Computed values

According to r2SCAN+rVV10, the copper manganese telluride Cu$_4$MnTe$_4$ (P-3m1) has a density of 6.83 g/cm³, an energy above competing phases of 62 meV/atom, a cohesive energy of 3.46 eV/atom and a states at Fermi level of 0.37 per eV per atom.

According to DFT (r2SCAN), the Ni-Bi compound Ni$_2$Bi$_3$ (R-3c) (remark: with spin-orbit coupling) has an energy above competing phases of 86 meV/atom.

At the DFT (r2SCAN) level, chalcopyrite CuGaTe2 (I-42d) shows an energy of formation of -0.34 eV/atom. In experiments on it, the formation enthalpy is -168.2 kJ/mol, or -0.4358 eV/atom.

According to DFT (r2SCAN), In17NbSe27 (P1) has a largest atomic moment of 0.43 μB, a magnetisation of 0.00 T, a size of the spin polarisation at Fermi level of 0.00 % and a lead of parallel spins over the best other order of -11 meV per magnetic atom.